Formula  Case  Theory  Remark  Oxygen-17 quadrupolar coupling C_Q [MHz]
amorphous InGaZnO4 (cooled at 3 K/ps)  O atom (bonded to 1 In, 1 Ga and 1 Zn; 2.90 Å from the defect) at an O vacancy (charge 0; the missing O was bonded to 1 In, 1 Ga and 2 Zn; nearest metals Zn at 1.4 Å, Zn at 1.7 Å, In at 2.3 Å, Ga at 2.7 Å and Ga at 3.1 Å)  LAK on r2SCAN geometries  such values missed their lab check; a learned potential made the glass; includes a lasting rearrangement of the glass  -4.10